DFT results

Compound, Space group, System, Theory, Remark, Result
YSc2Pd4In, "R-3m, no. 166", "Hf-for-Y substitution, substituted fraction x = 1/4", PBEsol+SOC, -, electronic DOS in a window of about ±0.4 eV centered on the Fermi energy 0.582 states/eV per atom
Y5Co2Cu, "Fmmm, no. 69", "neutral B interstitial defect, simulation box of 32 atoms", DFT-r2SCAN, -, electronic DOS in a window of about ±0.4 eV centered on the Fermi energy 0.937 states/eV per atom
Ta4NiP, "P4/mcc, no. 124", -, DFT (LDA), -, electronic DOS in a window of about ±0.4 eV centered on the Fermi energy 0.738 states/eV per atom
Sc5RhAu4, P4/mmm, -, DFT-PBEsol, -, electronic DOS in a window of about ±0.4 eV centered on the Fermi energy 0.779 states/eV per atom
Zr3CN2, P-6m2, -, optB86b-vdW, "doubtful: the average over energy may be far from the value at the Fermi level itself, and can even change the other way", electronic DOS in a window of about ±0.4 eV centered on the Fermi energy 0.266 states/eV per atom
CoPdPt2Se6, "R-3, no. 148", -, r2SCAN+rVV10, -, electronic DOS in a window of about ±0.4 eV centered on the Fermi energy 0.367 states/eV per atom; alloy formation enthalpy from the R-3 parent compounds CoPd3Se6 and CoPt3Se6 -56.18 meV/atom
Ti7MoC4, "R3m, no. 160", "neutral native Ti interstitial, simulation box of 24 atoms", DFT (LDA), -, electronic DOS in a window of about ±0.4 eV centered on the Fermi energy 0.634 states/eV per atom
TiHfZrTaSe8, "P2/m, no. 10", -, DFT (LDA), -, electronic DOS in a window of about ±0.4 eV centered on the Fermi energy 0.396 states/eV per atom
ordered Sn0.6Ge0.4Se2, "P-3m1, no. 164", "In-for-Sn substitution (site 2 of 2), substituted fraction x = 1/9", HSEsol, -, electronic DOS in a window of about ±0.4 eV centered on the Fermi energy 0.277 states/eV per atom
Sn3Si8C3, "Cm, no. 8", "Bi-for-Sn substitution (site 2 of 3), substituted fraction x = 1/9", MS-PBEl, -, electronic DOS in a window of about ±0.4 eV centered on the Fermi energy 0.180 states/eV per atom
VBr2I, "Cmcm, no. 63", "Se-for-Br substitution, substituted fraction x = 1/16", r2SCAN+D3(BJ)-ATM, "doubtful: the cells may differ in a second way, such as a distortion that only some of them made, so their differences needn't come from the stated change", electronic DOS in a window of about ±0.4 eV centered on the Fermi energy 0.337 states/eV per atom; spin polarization near E_F 98.30 %
TaW3Mo2N6, "P3m1, no. 156", "neutral vacancy on the N sublattice (site 3 of 6), simulation box of 48 atoms", DFT-PBEsol, -, electronic DOS in a window of about ±0.4 eV centered on the Fermi energy 0.661 states/eV per atom
Ir3Pt, P4/mmm, "neutral Ir vacancy (next to 12 Ir), 48-atom cell", AM05, -, electronic DOS in a window of about ±0.4 eV centered on the Fermi energy 1.112 states/eV per atom
AgSn2Sb3, "Cc, no. 9", "In-for-Sn substitution (site 2 of 2), substituted fraction x = 1/12", DFT-HSE06, -, electronic DOS in a window of about ±0.4 eV centered on the Fermi energy 0.173 states/eV per atom
Nb4WC2N3, "P3m1, no. 156", -, HISS, -, electronic DOS in a window of about ±0.4 eV centered on the Fermi energy 0.210 states/eV per atom
ordered PtIn0.5Ga1.5, "Pn-3m, no. 224", -, DFT-r2SCAN, doubtful, electronic DOS in a window of about ±0.4 eV centered on the Fermi energy 0.331 states/eV per atom
IrPt, "P4/nmm, no. 129", -, DFT-r2SCAN, -, electronic DOS in a window of about ±0.4 eV centered on the Fermi energy 1.093 states/eV per atom
Co2HfSi2, "I4/mmm, no. 139", "Zr-for-Hf substitution, substituted fraction x = 1/5", DFT-HSE06, -, electronic DOS in a window of about ±0.4 eV centered on the Fermi energy 0.287 states/eV per atom
In3Ga2Te5, C2/m, -, DFT-r2SCAN, -, electronic DOS in a window of about ±0.4 eV centered on the Fermi energy 0.405 states/eV per atom
AgZn7Ga4, "P-3m1, no. 164", "neutral vacancy on the Zn sublattice (site 1 of 4), simulation box of 48 atoms", DFT-PBEsol, -, electronic DOS in a window of about ±0.4 eV centered on the Fermi energy 0.320 states/eV per atom
AgFeAsO4, "I-4, no. 82", -, DFT-PBEsol, -, electronic DOS in a window of about ±0.4 eV centered on the Fermi energy 0.232 states/eV per atom; spin polarization near E_F -91.99 %; highest spin moment of any atom 3.365 μB
CdLaPd2, "R-3m, no. 166", -, DFT-PBEsol, -, electronic DOS in a window of about ±0.4 eV centered on the Fermi energy 0.480 states/eV per atom
TiMo2TaS8, "P-6m2, no. 187", "Se-for-S substitution (site 1 of 4), with 4.17% selenium", GFN1-xTB (tight binding), doubtful: it relaxed to a cell whose proportions differ from the given one's by over 8%, electronic DOS in a window of about ±0.4 eV centered on the Fermi energy 0.475 states/eV per atom
Ge2Si7C, "R3m, no. 160", "neutral vacancy on the Si sublattice (site 5 of 7), simulation box of 30 atoms", DFT-PBEsol, -, electronic DOS in a window of about ±0.4 eV centered on the Fermi energy 0.259 states/eV per atom
TaPd2Cu, "I4/mmm, no. 139", "neutral Cu-on-Pd antisite, simulation box of 32 atoms", DFT-PBEsol, -, electronic DOS in a window of about ±0.4 eV centered on the Fermi energy 0.571 states/eV per atom
NbMoO4, "I-4m2, no. 119", "neutral vacancy on the O sublattice (next to 2 Mo and 1 Nb), simulation box of 30 atoms", r2SCAN+rVV10, -, electronic DOS in a window of about ±0.4 eV centered on the Fermi energy 0.288 states/eV per atom
Y5InSe4, "I4/m, no. 87", "neutral In-on-Y antisite (next to 2 In and 4 Se), simulation box of 30 atoms", DFT-r2SCAN, -, electronic DOS in a window of about ±0.4 eV centered on the Fermi energy 0.344 states/eV per atom
Li2IrI6, "P-31m, no. 162", -, LAK, "doubtful: the cells may be in different spin or electronic states, so their differences needn't come from the stated change", electronic DOS in a window of about ±0.4 eV centered on the Fermi energy 0.719 states/eV per atom
La3Fe2Cu2Si4, "Immm, no. 71", "neutral Cu-on-La antisite (15-fold site), simulation box of 33 atoms", r2SCAN+rVV10, -, electronic DOS in a window of about ±0.4 eV centered on the Fermi energy 0.602 states/eV per atom
PdPt2Si2, "P4/mbm, no. 127", -, mBEEF, -, electronic DOS in a window of about ±0.4 eV centered on the Fermi energy 0.154 states/eV per atom
Zr5Ru6Al, Immm, "neutral Zr vacancy (site 1 of 3), 24-atom cell", MS0, -, electronic DOS in a window of about ±0.4 eV centered on the Fermi energy 0.489 states/eV per atom
NbFeB4, "P6/mmm, no. 191", "neutral vacancy on the Nb sublattice, simulation box of 24 atoms", DFT-PBEsol, -, electronic DOS in a window of about ±0.4 eV centered on the Fermi energy 0.517 states/eV per atom